Simulation summary

Crystal & Symmetry & System & Method & Remark & Result \\
\hline
β-Si3N4(0001) with 6.0 OH/nm² and 6.0 NH/nm² & - & band of the N-H stretch of weakly hydrogen-bonded NH bonded to two Si (one mode per cell) at the reacting site after the step O-H* + HfCl4 → O-HfCl3* + HCl, 1.5 nm² cell & rev-vdW-DF2 & not checked against measurements; the product may have lower forms & IR intensity per cell with the field normal to the surface 10 km/mol \\
4H-SiC & - & defect pair of substitutional Be on the Si site and substitutional Ti on the Si site, 4H polytype, charge -1, spin 1/2, on the hexagonal site of Si and the quasi-cubic site of Si, about C1 symmetry, nucleus: Ti with 4 C at 1.95 to 2.06 Å, part of the defect, 4.42 Å from the atom with the most spin & DD-PBE0 on HSE06 geometries & transition-metal guests' couplings missed their lab check & isotropic HFCC of titanium-47 -0.11 MHz; ⁴⁷Ti anisotropic hyperfine coupling b (A∥ = a + 2b) -0.58 MHz \\
a-InGaZnO4 with OH coverage of 6.9 nm⁻² & - & F atom (in a molecule with no bond to the surface; bonded to Cl) of intact adsorbed ClF3, coverage 0.86 per nm² & PBEsol ΔSCF on r²SCAN+rVV10 geometries & not checked against measurements; one small patch, and a learned potential made the glass; the surface is metastable, as it has a lower form; at best metastable, as a reacted form is lower; less sure, as electrons probably drifted into a level that the hole pulls down & ΔBE(F 1s) vs. F bonded to Cl at 1.71 Å in ClF3(g) -2.62 eV \\
first transition state in the aqueous oxidation of the Ge-Ge bond of Ge(OH)3-GeH3 (a cluster model of germanium) by H2O2 with HF & - & 3 further explicit waters, etchant at 1 mol/L, its parts already together, multistep oxidation; at this point: Ge-O forms, Ge-Ge breaks and 2 H transfers & ωB97M-V/SMD//B3LYP-D4 & - & Wiberg bond index of the Ge–Ge bond to the leaving group 0.37; IAO partial charge of the central Ge 1.00 e; IAO atomic charge on the departing Ge atom 0.65 e \\
bare (-111) surface of monoclinic ZrO2 & - & O atom (bonded to O, and to O of the surface) of intact adsorbed O3, coverage 0.75 per nm² & r²SCAN ΔSCF on r²SCAN+rVV10 geometries & not checked against measurements; less sure, as electrons probably drifted into a level that the hole pulls down & O 1s core-level shift with respect to O bound to another O in gaseous O3 -1.82 eV; O 1s final-state shift with respect to O bound to O in gas-phase O3 -2.67 eV \\
gas-phase dissociation Sc(OH)(OEt)2⁺ → Sc(OEt)2⁺ + OH & - & - & ωB97M-V//ωB97X-D3(BJ) & not checked against measurements & fragmentation energy at 0 K 2.17 eV \\
MgZnO2 & Pmc21 & S on O's site, an ordered alloy, on the 2a site with 2 Mg + 2 Zn neighbours at a mean 1.98 Å & r2SCAN meta-GGA & - & Bader charge of the S atom in charge state +2 -0.28 e; Bader charge of the S atom in charge state +1 -1.06 e; Bader charge of the S atom in charge state 0 -1.32 e \\
a regular C-C bond with added H and OH near the interface of SiO2 on the polar faces of 4H-SiC (model 4) & - & 1.1 Å into the 4H-SiC from interface 1, the Si face, (0001), of 4H-SiC against SiO2 & HSE06 hybrid DFT & one site in one model; a lower structure may be missing; the defect moves or rebonds away from this site; its depth differs with its charge; not checked against measurements & binding energy (positive if bound) relative to a free H atom and a free OH radical (charge -2 before and after) 6.10 eV; binding energy (positive if bound) relative to a free H atom and a free OH radical (Fermi level at the CBM of 4H-SiC) 4.31 eV \\
amorphous oxide with a metal composition of In:Ga:Zn = 1:4:1 & - & Ga atom (bonded to 4 O at 1.81 to 1.93 Å), defect-free, quenched sample 5 & r2SCAN meta-GGA & such values missed their lab check; a learned potential made the glass & ⁷¹Ga quadrupolar coupling constant C_Q -12.8 MHz; asymmetry parameter η of the electric field gradient tensor 0.55 \\
reactant-side complex (gas-phase protolysis, Ta(OH)F4 + H2O → Ta(OH)2F3 + HF) & - & singlet & PW6B95-D3(BJ)//ωB97X-D3(BJ) & not checked against measurements & H(298 K) − ΣH(free reactants, 298 K) -81.0 kJ mol⁻¹ \\
indium gallium oxide (amorphous, 1 In per 5 Ga) & - & Ga atom (bonded to 5 O; 3.48 Å from the defect) at an O vacancy (charge 0; the missing O was bonded to 1 In and 2 Ga; nearest metals Ga at 1.6 Å, Ga at 2.1 Å, In at 2.2 Å, Ga at 3.0 Å and Ga at 3.3 Å) & LAK on r²SCAN geometries & such values missed their lab check; a learned potential made the glass; the sign means little, as η is near 1 & ⁷¹Ga quadrupolar coupling constant C_Q 10.6 MHz \\
clean (110) facet of rutile-structured TiO2 & - & ligand transfer O* + MoF6 → O-MoF5* + F*, which hands F to a top Ti atom (originally bonded to 5 O), 1.15 nm² cell & r²SCAN+rVV10 & sensitive to the slab's thickness & net Bader charge on the reacting Ti atom at the saddle point 2.36 e; net Bader charge on the reacting O atom at the saddle point -1.09 e; net Bader charge on the reacting Mo atom at the saddle point 3.21 e; net Bader charge on the reacting F atom at the saddle point -0.65 e \\
HfZrO4 & Pc & W on Hf's site next to interstitial H, polar orthorhombic phase, Hf and Zr in alternate (001) planes, charge +1, spin 1, about C1 symmetry, nucleus: Zr with 7 O at 2.03 to 2.27 Å, 3.37 Å from the atom with the most spin & HSE06 hybrid DFT & hardly checked against measurements for such a metal; the isotropic part lacks core polarization & ⁹¹Zr dipolar hyperfine term T (A∥ = a_iso + 2T) -0.36 MHz \\
Si(111), with one H on each top Si atom, then modified (added H: 5.2 per nm²) & - & recoil ejection of H from the surface, kick along the outward normal to the H atom, which has 1 H-Si bond to the surface and is outermost, 1.15 nm² cell at 0 K, one trajectory after a recoil of 4.29 eV & r²SCAN molecular dynamics & - & force on hydrogen directed back towards the surface at 1.92 fs 2.00 eV/Å; force on hydrogen directed back towards the surface at 4.08 fs 2.72 eV/Å; force on hydrogen directed back towards the surface at 6.82 fs 2.50 eV/Å; force on hydrogen directed back towards the surface at 11.21 fs 1.02 eV/Å; force on hydrogen directed back towards the surface at 20.06 fs 0.40 eV/Å \\
surface step N2H4* + Cl* → NH2NH* + HCl* on an Mo(321) slab carrying 7.2 preadsorbed Cl atoms per nm² & - & 1.11 nm² cell & rev-vdW-DF2 & this method missed its lab check on clean surfaces' barriers; the barrier may be too high, as the path starts above the reactants' lowest state & activation barrier with respect to the separately adsorbed reactants 1.75 eV; reverse activation energy relative to the separately adsorbed products 0.25 eV \\
amorphous SiO2 with 4.1 OH per nm² & - & band of the Si-O stretch of OH bonded to Si (mixed with the bend of OH bonded to Si; motion of the slab's own bonds; the higher in wavenumber of 2 such; one mode per cell) at the reacting site after the step O-H* + Si(nPr)Cl3 → O-Si(nPr)Cl2* + HCl, 1.5 nm² cell & GGA-PBEsol & such values missed their lab check in r2SCAN+rVV10; one small patch, and a learned potential made the glass; the product may have lower forms & ν̃_harm 951 cm^-1 \\